With r²SCAN+rVV10, we obtain for indium sesquiselenide (In2Se3) (Imm2) (at 300 K) a median speed (heat carriers along the worst direction) of 1.1 km/s and a median lifetime (heat carriers along the worst direction) of 16 ps.
With r2SCAN, we obtain for copper monoxide (CuO) (I4/m) (at 300 K) a median speed (heat carriers along the best direction) of 2.7 km/s and a median lifetime (heat carriers along the best direction) of 22 ps.
With r2SCAN, we obtain for strontium thioaluminate (SrAl2S4) (Cccm) (at 300 K) a median speed (heat carriers along the best direction) of 3.0 km/s and a median lifetime (heat carriers along the best direction) of 4.3 ps.
Calculations on Se3V (P2_1/m) (at 600 K) with r²SCAN+rVV10 yield a median speed (heat carriers along the worst direction) of 1.1 km/s and a median lifetime (heat carriers along the worst direction) of 18 ps.
Calculations on AlInS2Se (Cmc2_1) (at 300 K) with r²SCAN+rVV10 yield a median speed (heat carriers along the worst direction) of 1.5 km/s and a median lifetime (heat carriers along the worst direction) of 70 ps.
Calculations on ErRbTe3Zn (Cmcm) (at 300 K) with r²SCAN+rVV10 yield a median speed (heat carriers along the worst direction) of 0.82 km/s and a median lifetime (heat carriers along the worst direction) of 17 ps.
Calculations on LiSiON (Pca21) (at 600 K) with r2SCAN yield a median speed (heat carriers along the best direction) of 4.0 km/s and a median lifetime (heat carriers along the best direction) of 3.8 ps.
With r²SCAN+rVV10, we obtain for Mo2S2SeTe (P3m1) (at 300 K) a median speed (heat carriers along the worst direction) of 1.4 km/s and a median lifetime (heat carriers along the worst direction) of 100 ps.
Calculations on germanium(II) sulfide (GeS) (P3m1) (at 300 K) with r²SCAN+rVV10 yield a median speed (heat carriers along the worst direction) of 1.2 km/s and a median lifetime (heat carriers along the worst direction) of 11 ps.
With r²SCAN+rVV10, we obtain for CuLaSe2 (P2_1/c) (at 300 K) a median speed (heat carriers along the worst direction) of 0.90 km/s and a median lifetime (heat carriers along the worst direction) of 1.9 ps.
Calculations on RhS8Sb3 (R-3m) (at 300 K) with r²SCAN+rVV10 yield a median speed (heat carriers along the best direction) of 2.2 km/s and a median lifetime (heat carriers along the best direction) of 12 ps.
Calculations on LaS6Sc3 (P2_1/m) (at 600 K) with r2SCAN yield a median speed (heat carriers along the best direction) of 1.9 km/s and a median lifetime (heat carriers along the best direction) of 2.3 ps.
With r²SCAN+rVV10, we obtain for CuKS (Pnma) (at 300 K) a median speed (heat carriers along the worst direction) of 1.1 km/s and a median lifetime (heat carriers along the worst direction) of 8.9 ps.
Calculations on BiTe3Y (R3m) (at 300 K) with r²SCAN+rVV10 yield a median speed (heat carriers along the best direction) of 1.1 km/s and a median lifetime (heat carriers along the best direction) of 21 ps.
Calculations on AsErOZn (P4/nmm) (at 600 K) with r2SCAN yield a median speed (heat carriers along the best direction) of 1.8 km/s and a median lifetime (heat carriers along the best direction) of 3.0 ps.
With r2SCAN, we obtain for tellurium(IV) oxide (TeO2) (C2) (at 300 K) a median speed (heat carriers along the worst direction) of 1.8 km/s and a median lifetime (heat carriers along the worst direction) of 2.9 ps.
With r2SCAN, we obtain for KO8P2Sb (R-3) (at 300 K) a median speed (heat carriers along the worst direction) of 1.4 km/s and a median lifetime (heat carriers along the worst direction) of 5.0 ps.
With r²SCAN+rVV10, we obtain for InS (P63/mmc) (at 300 K) a median speed (heat carriers along the worst direction) of 0.83 km/s and a median lifetime (heat carriers along the worst direction) of 59 ps.
Calculations on AgGa5Se8 (P-42m) (at 600 K) with r²SCAN+rVV10 yield a median speed (heat carriers along the worst direction) of 1.5 km/s and a median lifetime (heat carriers along the worst direction) of 36 ps.
Calculations on rubidium metatitanate (Rb2TiO3) (Cmce) (at 300 K) with r2SCAN yield a median speed (heat carriers along the best direction) of 2.0 km/s and a median lifetime (heat carriers along the best direction) of 1.1 ps.
Calculations on AgAsO4 (C2/c) (at 300 K) with r2SCAN yield a median speed (heat carriers along the best direction) of 2.2 km/s and a median lifetime (heat carriers along the best direction) of 17 ps.
With r2SCAN, we obtain for Ag2GeMgS4 (Pmn2_1) (at 300 K) a median speed (heat carriers along the worst direction) of 1.3 km/s and a median lifetime (heat carriers along the worst direction) of 18 ps.
Calculations on Ca4F2O3 (C2/m) (at 300 K) with r2SCAN yield a median speed (heat carriers along the best direction) of 2.8 km/s and a median lifetime (heat carriers along the best direction) of 4.2 ps.
With r2SCAN, we obtain for Ge3Y (Cmcm) (at 300 K) a median speed (heat carriers along the best direction) of 1.6 km/s and a median lifetime (heat carriers along the best direction) of 2.6 ps.